formula  symmetry  system  method  result
MgCd2ZnTe4  Amm2  Sb substituting for Te (next to 2 Cd, 1 Mg and 1 Zn), 1 in 16  DFT (r2SCAN)  cell parameter a 4.531 angstrom; lattice parameter b 9.064 angstrom; c-axis lattice parameter 12.90 angstrom; mean distance between the dopant and its 4 nearest neighbours 2.735 angstrom; change in average atomic volume -0.064 %
BaCuRuAs2  I-4m2, #119  -  DFT (PBE)  theoretical band-gap energy 0.0 eV